Simulation summary

Crystal, Symmetry, System, Method, Remark, Result
ordered Sn₀.₅Si₃.₅Ge₃C, #44, "neutral antisite Sn on the Si sublattice (next to 2 C and 2 Ge), supercell of 32 atoms", HISS, -, "near-Fermi-level density of states (DOS, window half-width ≈ 0.4 eV) 0.106 states/eV per atom"
copper zinc aluminum telluride (Cu₂ZnAlTe₄), #121, "neutral Cu monovacancy, relative to the pure elements, supercell of 32 atoms", r2SCAN, -, formation energy 0.94 eV
FeCo₄Ni₄ intermetallic, #139, "(001)-oriented surface, slab thickness = 5.2 Å", LDA, doubtful: it includes the strain energy of another functional's geometry, specific surface energy 3.47 J/m²
tin monoarsenide, #160, "two-dimensional structure, 2-layer-thick film", rVV10, -, cleavage energy 0.45 J/m²